The Si_N defect in Li7AuN2 (space group Cmmm) (site fraction 1/12) was studied in r2SCAN meta-GGA (remark: doubtful: a label or description may not fit the structure that was computed), where its mean dopant-site bond length (CN = 7) equals 2.603 Å.

Within r2SCAN meta-GGA, Pb substituting for Bi (7-fold site) in La3HfBi5 (space group P63/mcm) (5% Pb) (remark: doubtful: differences from other cells or methods may come from unequal k-meshes, smearings or other settings) is found to have a mean dopant-site bond length (CN = 7) of 3.322 Å.

Within HSE06 hybrid DFT, the Te_Ca defect in CaAl2O4 (calcium monoaluminate) (space group P2_1/m) (site fraction 1/4) (remark: doubtful: the result may have an error that comes from the set-up or the analysis) is found to have a mean dopant-site bond length (CN = 7) of 2.531 Å.

The Pt_Bi defect (7-fold site) in triclinic bismuth orthoniobate (doped with 12.5% platinum) was studied in HSE06 hybrid DFT (remark: doubtful: the result may have an error that comes from the set-up or the analysis), where its mean dopant-site bond length (CN = 7) equals 2.438 Å.

Within r2SCAN meta-GGA, the Mn_Fe defect in FeSbSe (space group P2_1/c) (site fraction 1/12) (remark: doubtful: the cells may differ in a second way, such as a distortion that only some of them made, so their differences needn't come from the stated change) is found to have a mean dopant-site bond length (CN = 7) of 2.632 Å.

Within HSE06 hybrid DFT, the Mo_Sr defect in SrAl4O7 (strontium dialuminate) (space group C2/c) (site fraction 1/4) (remark: doubtful: the result may have an error that comes from the set-up or the analysis) is found to have a mean dopant-site bond length (CN = 7) of 2.650 Å.

The Cd_Zr defect in CrB-type zirconium monosilicide (doped with 25% cadmium) was studied in r2SCAN meta-GGA (remark: doubtful: the result may have an error that comes from the set-up or the analysis), where its mean dopant-site bond length (CN = 7) equals 2.879 Å.